Simulation summary

Q: What does r²SCAN give for polar orthorhombic (Pca21) HfO2 with Sc on 6.25% of the cation sites and Mo on 3.12% of the cation sites (stress-free, one quasi-random Hf29Sc2MoO64 cell, uniform polarization reversal with the polar and spacer layers swapping roles) (remark: the same calculation in r2SCAN+rVV10 missed its lab check; another path to the same state is lower; real films switch at far lower fields)?
A: The homogeneous-switching coercive field from the path's steepest slope, forward is 19.7 MV/cm and the intrinsic E_c from the steepest slope of the path (backward) is 17.8 MV/cm.

Q: What does HSE06 on r²SCAN geometries give for a Zn atom (bonded to 4 O; to 5 O without the defect; 3.31 Å from the defect) at interstitial H (charge -1; as a hydroxyl; nearest metals Zn at 2.5 Å, Zn at 2.7 Å, In at 2.7 Å, In at 3.0 Å and In at 3.0 Å) in amorphous indium-zinc oxide (2:1 In:Zn) (remark: such values missed their lab check; a learned potential made the glass; the structure isn't a minimum in HSE06; it may ionize in a larger cell; metals trap two of the electrons, and in HSE06 such forms are almost never as stable as charge +1; includes a lasting rearrangement of the glass)?
A: The ⁶⁷Zn quadrupolar coupling constant C_Q is -25.4 MHz.